δ-SnAu | CHGNet 0.3.0 (machine-learned potential) (remark: without LO-TO splitting) | highest zone-center phonon frequency: 87 cm⁻¹
Sc$_{4}$InN$_{5}$ (scandium indium nitride) (space group Immm, no. 71) | PET-OMat-S (machine-learned potential) (remark: without LO-TO splitting) | highest zone-center phonon frequency: 609 cm⁻¹
Sc$_{2}$In$_{2}$GaN$_{5}$ (scandium indium gallium nitride) (space group Cm, no. 8) | DFT-PBEsol (remark: without LO-TO splitting) | highest zone-center phonon frequency: 591 cm⁻¹
NaBiHf$_{2}$O$_{6}$ (sodium bismuth hafnium oxide) (space group I$\bar{4}$2m, no. 121) | MACE-MPA-0+D3(BJ) (machine-learned potential) (remark: without LO-TO splitting) | highest zone-center phonon frequency: 802 cm⁻¹